Calculated properties

Ru(0001) slab with an ordered (2×2) overlayer of O adatoms in threefold hcp positions (¼ monolayer), surface Ru atom (bonded to O and 9 Ru, and to F of the adsorbate; 1.1 Å below the adsorbate-free surface's top heavy atom; one of 2 alike) beside reacted hexafluorobutadiene (split into F (on Ru) and C4F5 (on O and Ru)), coverage 0.99 × 10¹⁴ cm⁻² | PBEsol ΔSCF on r²SCAN+rVV10 geometries (remark: its lab check passed, but had no case like this; other products may be lower) | core-level Ru 3d5/2 binding energy (from the Fermi level, calibrated to one measured line) 280.22 eV | core-level Ru 3d5/2 binding-energy shift (relative to the substrate's own line) 0.23 eV
clean RuAl(110), surface Ru atom (bonded to 6 Al and 4 Ru, and to Si of the adsorbate; level with the adsorbate-free surface's top heavy atom) beside reacted SiCl4 (split into Cl2Si (on Ru) and 2 × Cl (on Al and Ru)), coverage 1.00 × 10¹⁴ cm⁻² | RPBE ΔSCF on r²SCAN+rVV10 geometries (remark: its lab check passed, but had no case like this; its calibration, in a metal, may not carry over; other products may be lower) | core-level Ru 3d5/2 binding energy (from the Fermi level, calibrated to one measured line) 279.06 eV